Calculated properties

When splitting of CC(O)CO* into co-products CCO* and CO* on the (111) face of molybdenum is calculated with harmonic transition-state theory on r2SCAN+rVV10//rev-vdW-DF2 (remark: the same calculation in rev-vdW-DF2 missed its lab check on barriers), the log10 of the forward rate constant in s⁻¹ at 200 °C is 7.2, the log10 of the forward rate constant in s⁻¹ at 300 °C is 8.3, the log10 of the forward rate constant in s⁻¹ at 400 °C is 9.1 and the lg(k_rev/s⁻¹) at 300 °C, site-normalised, unit coverages is 1.5.

When the reaction Al(hfac)(CH3)* → Al(CH3)* + hfac* on Al-terminated θ-CuAl2(001) (hfac: hexafluoroacetylacetonate) is calculated with harmonic transition-state theory on optB88-vdW//rev-vdW-DF2 (remark: the same calculation in rev-vdW-DF2 missed its lab check on barriers; the saddle has no imaginary mode on a rigid slab; the barrier may be too low, as DFT didn't follow the whole path), the log10 of the forward rate constant in s⁻¹ at 200 °C is -4.0, the log10 of the forward rate constant in s⁻¹ at 300 °C is -1.0 and the log10 of the forward rate constant in s⁻¹ at 400 °C is 1.2.

When the reaction CHCOH* → CCOH* + H* on Ru(0001) is calculated with harmonic transition-state theory on rev-vdW-DF2 (remark: this method missed its lab check on barriers), the log10 of the forward rate constant in s⁻¹ at 200 °C is 6.5, the log10 of the forward rate constant in s⁻¹ at 300 °C is 7.7, the log10 of the forward rate constant in s⁻¹ at 400 °C is 8.5, the lg(k_rev/s⁻¹) at 300 °C, site-normalised, unit coverages is 7.0 and the log10 of the reaction probability per incident gas molecule at 300 °C is 0.0.

We ran harmonic transition-state theory on optB88-vdW//rev-vdW-DF2 on the Rh(211) surface reaction H* + Al(CH3)* → CH4* + Al* (remark: the same calculation in rev-vdW-DF2 missed its lab check on barriers) and found that its log10 of the site-normalized forward rate constant in s⁻¹ at unit coverages, 200 °C is -0.3, its log10 of the site-normalized forward rate constant in s⁻¹ at unit coverages, 300 °C is 1.9, its log10 of the site-normalized forward rate constant in s⁻¹ at unit coverages, 400 °C is 3.5 and its lg(k_rev/s⁻¹) at 300 °C, site-normalised, unit coverages is 3.9.

We ran harmonic transition-state theory on RPBE//rev-vdW-DF2 on the reaction Ir(cod)* + O* → Ir(cyclo[CCH2CH2CHCHCH2CH2CH])* + OH* on Ir(111) (cod: 1,5-cyclooctadiene) and found that its log10 of the site-normalized forward rate constant in s⁻¹ at unit coverages, 200 °C is -0.9, its log10 of the site-normalized forward rate constant in s⁻¹ at unit coverages, 300 °C is 1.5, its log10 of the site-normalized forward rate constant in s⁻¹ at unit coverages, 400 °C is 3.3 and its lg(k_rev/s⁻¹) at 300 °C, site-normalised, unit coverages is 6.6.

When SiICH2CHCH2(a) → SiCH2CHCH2(a) + I(a) on the Si-terminated (111) face of CoSi2 is calculated with harmonic transition-state theory on optB88-vdW//rev-vdW-DF2 (remark: the same calculation in rev-vdW-DF2 missed its lab check on barriers), the log10 of the forward rate constant in s⁻¹ at 200 °C is 8.8, the log10 of the forward rate constant in s⁻¹ at 300 °C is 9.6, the log10 of the forward rate constant in s⁻¹ at 400 °C is 10.2 and the lg(k_rev/s⁻¹) at 300 °C, site-normalised, unit coverages is 7.0.

When the reaction MoHCp2* → MoH(Cp)* + (Cp)* on Si-terminated hexagonal MoSi2(10-11) is calculated with harmonic transition-state theory on optB88-vdW//rev-vdW-DF2 (remark: the same calculation in rev-vdW-DF2 missed its lab check on barriers; the surface itself rearranges; a stray imaginary mode, so a lower structure may lie near; no saddle was found on the path), the log10 of the forward rate constant in s⁻¹ at 200 °C is 13.0, the log10 of the forward rate constant in s⁻¹ at 300 °C is 13.1 and the log10 of the forward rate constant in s⁻¹ at 400 °C is 13.1.

When bond cleavage in CH3C(C)CH* yielding CH2C(C)CH* + H* on ε-TaN(10-11) terminated by N atoms is calculated with harmonic transition-state theory on rev-vdW-DF2 (remark: this method missed its lab check on barriers), the log10 of the forward rate constant in s⁻¹ at 200 °C is 0.3, the log10 of the forward rate constant in s⁻¹ at 300 °C is 2.3, the log10 of the forward rate constant in s⁻¹ at 400 °C is 3.7 and the lg(k_rev/s⁻¹) at 300 °C, site-normalised, unit coverages is 1.8.

We ran harmonic transition-state theory on r2SCAN+rVV10//rev-vdW-DF2 on CNH* dissociation to CN* + H* on Si-terminated RhSi(011), a MnP-type structure indexed with b < a < c (remark: the same calculation in rev-vdW-DF2 missed its lab check on barriers) and found that its log10 of the forward rate constant in s⁻¹ at 200 °C is 6.5, its log10 of the forward rate constant in s⁻¹ at 300 °C is 7.8, its log10 of the forward rate constant in s⁻¹ at 400 °C is 8.8 and its lg(k_rev/s⁻¹) at 300 °C, site-normalised, unit coverages is 3.9.

When the reaction SiH4* → SiH3* + H* on Si-terminated ZrSi2(021) (axes c < a < b) is calculated with harmonic transition-state theory on RPBE//rev-vdW-DF2 (remark: DFT didn't follow the whole path; the reactant is unbound in this method, so this means little), the log10 of the forward rate constant in s⁻¹ at 200 °C is 9.3, the log10 of the forward rate constant in s⁻¹ at 300 °C is 9.7 and the log10 of the forward rate constant in s⁻¹ at 400 °C is 10.0.

We ran harmonic transition-state theory on RPBE//rev-vdW-DF2 on the conversion of adsorbed Ti(NH2)Cl3 to adsorbed Ti(HCl)(NH)Cl2 on the N/Ti-terminated TiN(100) surface and found that its log10 of the forward rate constant in s⁻¹ at 200 °C is -9.3, its log10 of the forward rate constant in s⁻¹ at 300 °C is -5.1, its log10 of the forward rate constant in s⁻¹ at 400 °C is -2.1 and its 300 °C reverse rate constant, log10(k/s⁻¹) is 13.1.

We ran harmonic transition-state theory on rev-vdW-DF2 on the reaction CHCC* → CH* + C2* on Al/Ir-terminated IrAl(110) (remark: this method missed its lab check on barriers) and found that its log10 of the forward rate constant in s⁻¹ at 200 °C is 4.1, its log10 of the forward rate constant in s⁻¹ at 300 °C is 5.6, its log10 of the forward rate constant in s⁻¹ at 400 °C is 6.7 and its lg(k_rev/s⁻¹) at 300 °C, site-normalised, unit coverages is 3.1.

We ran harmonic transition-state theory on optB88-vdW//rev-vdW-DF2 on the dissociation step *SiCl3CH3 → *CH3 + *SiCl3 on the (111) facet of NiSi terminated by both Ni and Si (remark: the same calculation in rev-vdW-DF2 missed its lab check on barriers; only an estimate, as no saddle converged) and found that its log10 of the forward rate constant in s⁻¹ at 200 °C is -0.7, its log10 of the forward rate constant in s⁻¹ at 300 °C is 1.4, its log10 of the forward rate constant in s⁻¹ at 400 °C is 2.8, its lg(k_rev/s⁻¹) at 300 °C, site-normalised, unit coverages is -8.6 and its log10 of the reaction probability per incident gas molecule at 300 °C is -10.2.

We ran harmonic transition-state theory on optB88-vdW//rev-vdW-DF2 on the reaction Ni(acac)* + H* → Ni* + Hacac* on Al/Ni-terminated NiAl(110) (Hacac: acetylacetone (enol), acac: acetylacetonate) (remark: the same calculation in rev-vdW-DF2 missed its lab check on barriers; the saddle is only one stage's, and another may be higher; DFT didn't follow the whole path) and found that its log10 of the site-normalized forward rate constant in s⁻¹ at unit coverages, 200 °C is -2.6, its log10 of the site-normalized forward rate constant in s⁻¹ at unit coverages, 300 °C is 0.1, its log10 of the site-normalized forward rate constant in s⁻¹ at unit coverages, 400 °C is 1.8 and its lg(k_rev/s⁻¹) at 300 °C, site-normalised, unit coverages is 13.0.